{"formula": "CaSb2O4", "sg": "P42/mbc", "xc": "HSE06", "total magnetic moment per atom [Bohr magnetons per atom]": 0.00}
{"formula": "TbScBr3", "sg": "Pbam", "xc": "r2SCAN+rVV10", "remark": "4f moments left out", "total magnetic moment per atom [Bohr magnetons per atom]": 0.00}
{"formula": "Ag3Al2Si2O9", "sg": "I41/amd", "xc": "r2SCAN", "total magnetic moment per atom [Bohr magnetons per atom]": 0.00}
{"formula": "Na2Zr6O6N3", "sg": "P-31m", "xc": "r2SCAN", "total magnetic moment per atom [Bohr magnetons per atom]": 0.00}